First-principles data

V8Sn (space group R-3), (10-10) surface by PBEsol => surface energy per unit area 2.43 J/m^2
SrCu<sub>2</sub>Ga (space group R-3m) by r²SCAN => density 5.70 g/cm3, formation energy ΔE<sub>cp</sub> relative to the most competing phases -19 meV per atom, cohesive energy E<sub>c</sub> 3.38 eV per atom, D(E<sub>F</sub>) 0.45 per eV per atom
Fe<sub>3</sub>Co (space group P4/mmm) by r²SCAN => average interband ε<sub>2</sub> from 800 to 2500 nm 24.8, volume-normalized absorption cross-section of a small spherical particle in water, averaged over λ = 700–1350 nm 5.8 μm² per μm³, volume-normalized absorption cross-section of a small spherical particle in water, averaged over λ = 400–700 nm 13.8 μm² per μm³
(012) La<sub>4</sub>CoNi surface (space group P2<sub>1</sub>/m), spin-paired calculation by r²SCAN => surface energy per unit area 0.75 J/m^2